TaMo2 (I4/mmm) was studied in DFT-PBEsol, where its calculated VBM–CBM gap equals 0.00 eV.